| formula | case | functional | min. Ga-Br distance (centre to ligand) [Å] | longest center-to-ligand Ga–Br distance [Å] | R_Ga–N [Å] | smallest Br–Ga–Br valence angle [deg] | maximum bond angle θ(Br-Ga-Br) [deg] | smallest Br–Ga–N valence angle [deg] |
|---|---|---|---|---|---|---|---|---|
| gaseous GaBr3(NHMe2)⁻ | doublet, anion of: tribromo(dimethylamine)gallium | ωB97X-D3(BJ) | 2.449 | 2.624 | 2.168 | 104 | 146 | 82 |